Within r²SCAN+rVV10, the reaction O-H* + O-VCl3* → (O)2VCl2* + HCl (later ligand exchange; following O-H* + VCl4 → O-VCl3* + HCl; the grafted V is bonded to one O and one OH of the surface) on amorphous SiO2 surface bearing 4.1 OH groups per nm² (A = 1.45 nm² per surface cell) (remark: one patch of a glass that a learned potential made) is found to have a zero-point vibrational energy correction to the barrier height of -0.14 eV and a zero-point energy correction to the reaction energy to the separated products of -0.15 eV.

Within r²SCAN+rVV10, the etch step (*Ge)(*GeH)GeF2 + HF(g) + HF(g) → (*GeH)GeF3 + *GeH + HF(g) (HF breaking the Ge-Ge back bond, with a second HF as the proton's relay; once the site has reacted with 1 HF) on H-terminated Ge(110) (one H per surface Ge atom) (simulation cell of 1.36 nm²) (remark: the relay never takes the proton) is found to have a ΔE_ZPE, adsorbed reactant to TS of -0.12 eV and a ZPE correction to the transition-state energy relative to the separated reactants of 0.03 eV.